Computed values

Within MACE-MPA-0 (machine-learned potential), GaTaO₄ (I4₁/amd, no. 141) is found to have an elastic constant C44 of 67.56 GPa, a Poisson's ratio (Hill average) of 0.344, a longitudinal speed of sound in a polycrystal of 6.661 km/s, a transverse speed of sound in a polycrystal of 3.252 km/s and an elastic Debye temperature of 484.2 K.